DFT results

Task: estimate the r²SCAN + Landauer transport result for H at the interface of a Σ13 (510)[001] symmetric tilt bicrystal of fcc Cu (interstitial, 1.02 solute atoms per nm²) (remark: this method missed its lab check on pure metals' clean boundaries; may not be converged).
Answer: specific resistance added to the clean boundary's 0.024 fΩ m², specific resistance 0.137 fΩ m², mean electron reflection probability 13.4 % and Landauer conductance per area 0.9783 ×10¹⁵ S/m²

Task: estimate the LAK + Landauer transport result for titanium impurity at the Σ5 (210)[001] symmetric tilt boundary in fcc aluminum (substituting for Al, 1.12 solute atoms per nm²) (remark: the same calculation in r2SCAN missed its lab check on pure metals' clean boundaries; may not be converged).
Answer: specific resistance added to the clean boundary's 0.094 fΩ m², specific resistance 0.543 fΩ m², mean electron reflection probability 42.9 % and Landauer conductance per area 0.7899 ×10¹⁵ S/m²

Task: estimate the PBEsol + Landauer transport result for Mn-for-Ni substitution at the Σ7 [-111] (321) symmetrical tilt GB of NiAl (CsCl prototype) (1.09 solute atoms per nm²) (remark: the same calculation in r2SCAN missed its lab check on pure metals' clean boundaries; what a magnetic solute adds depends strongly on the functional; may not be converged).
Answer: specific resistance added to the clean boundary's 0.080 fΩ m², specific resistance 0.789 fΩ m², mean electron reflection probability 45.3 % and Landauer conductance per area 0.5737 ×10¹⁵ S/m²

Task: estimate the r²SCAN + Landauer transport result for Ta at the symmetric Σ9 (221)[1-10] tilt GB in Ir (fcc) (substituting for Ir, 4.51 solute atoms per nm²) (remark: this method missed its lab check on pure metals' clean boundaries; may not be converged).
Answer: specific resistance added to the clean boundary's 0.288 fΩ m², specific resistance 0.922 fΩ m², mean electron reflection probability 64.3 % and Landauer conductance per area 0.6974 ×10¹⁵ S/m²

Task: estimate the r²SCAN + Landauer transport result for Sn substituting for Al at the Σ5 (310)[001] symmetric tilt grain boundary in θ-CuAl2 (2.2 solute atoms per nm²) (remark: this method missed its lab check on pure metals' clean boundaries; may include another fault beside the boundary; may not be converged).
Answer: specific resistance added to the clean boundary's 0.042 fΩ m², specific resistance 0.544 fΩ m², mean electron reflection probability 33.5 % and Landauer conductance per area 0.6153 ×10¹⁵ S/m²

Q: What does LAK + Landauer transport give for Ru at the coherent twin boundary of a Σ3 (111)[1-10] symmetric tilt bicrystal of fcc Rh (substituting for Rh, 3.2 solute atoms per nm²) (remark: the same calculation in r2SCAN missed its lab check on pure metals' clean boundaries; the solute hardly binds there; the solute's site lies off the boundary plane; may not be converged)?
A: The specific resistance added to the clean boundary's is 0.0306 fΩ m², the specific resistance is 0.0978 fΩ m², the mean electron reflection probability is 17.9 % and the Landauer conductance per area is 1.833 ×10¹⁵ S/m².

Task: estimate the r²SCAN + Landauer transport result for (111)-twinned MnP-type NiSi with Ni replaced by Cu at the twin boundary (0.88 solute atoms per nm²) (remark: this method missed its lab check on pure metals' clean boundaries; may not be converged).
Answer: specific resistance added to the clean boundary's -0.020 fΩ m², specific resistance 1.53 fΩ m², mean electron reflection probability 48.4 % and Landauer conductance per area 0.3160 ×10¹⁵ S/m²

Task: estimate the LAK + Landauer transport result for molybdenum substituting for Al at the Σ11 (113)[1-10] symmetric tilt grain boundary in L1₂ Al₃Sc (1.81 solute atoms per nm²) (remark: the same calculation in r2SCAN missed its lab check on pure metals' clean boundaries; may not be converged).
Answer: specific resistance added to the clean boundary's -0.090 fΩ m², specific resistance 1.69 fΩ m², mean electron reflection probability 49.1 % and Landauer conductance per area 0.2906 ×10¹⁵ S/m²

Q: What does PBEsol + Landauer transport give for Sc at the Σ7(321)[-111] symmetric tilt GB in bcc Mo (substituting for Mo, 2.69 solute atoms per nm²) (remark: the same calculation in r2SCAN missed its lab check on pure metals' clean boundaries; the solute changed the boundary's structure; may not be converged)?
A: The specific resistance added to the clean boundary's is 0.15 fΩ m², the specific resistance is 0.888 fΩ m², the mean electron reflection probability is 52.2 % and the Landauer conductance per area is 0.5882 ×10¹⁵ S/m².

Q: What does PBEsol+SOC + Landauer transport give for Cl at the Σ9 (114)[1-10] symmetric tilt grain boundary in bcc W (interstitial, 1.17 solute atoms per nm²) (remark: the same calculation in r2SCAN missed its lab check on pure metals' clean boundaries; may not be converged)?
A: The specific resistance added to the clean boundary's is 0.14 fΩ m², the specific resistance is 1.74 fΩ m², the mean electron reflection probability is 58.4 % and the Landauer conductance per area is 0.3360 ×10¹⁵ S/m².

Task: estimate the LAK + Landauer transport result for P-for-Al substitution at the Σ7 [-111] (321) symmetrical tilt GB of RuAl (CsCl prototype) (1.0 solute atoms per nm²) (remark: the same calculation in r2SCAN missed its lab check on pure metals' clean boundaries; may not be converged).
Answer: specific resistance added to the clean boundary's -0.090 fΩ m², specific resistance 1.09 fΩ m², mean electron reflection probability 59.8 % and Landauer conductance per area 0.5485 ×10¹⁵ S/m²

Q: What does LAK + Landauer transport give for the C54 TiSi₂ (131) twin boundary with W substituting for Ti (2.74 solute atoms per nm², with a the shortest axis and c the longest) (remark: the same calculation in r2SCAN missed its lab check on pure metals' clean boundaries; the solute hardly binds there; the solute's site lies off the boundary plane; may not be converged)?
A: The specific resistance added to the clean boundary's is 0.64 fΩ m², the specific resistance is 2.55 fΩ m², the mean electron reflection probability is 61.5 % and the Landauer conductance per area is 0.2415 ×10¹⁵ S/m².